First-principles data

| crystal | case | functional | remark | lowest-energy removal cost among the sites examined, any ligands taken off the surface [eV] |
|---|---|---|---|---|
| (2×1)-reconstructed Si(100) with one H on every dimer atom after H→Br exchange of 0.8 per nm² | removal of one surface atom as SiBr(g), A = 1.18 nm² per surface cell | r2SCAN+rVV10 | not checked against measurements; an upper bound | 6.33 |